With TM, we obtain for Lu4Zr3O12 (space group P1) a theoretical widest DOS gap near the Fermi level EF of 4.225 eV and a theoretical electronic gap between occupied and empty levels of 4.225 eV.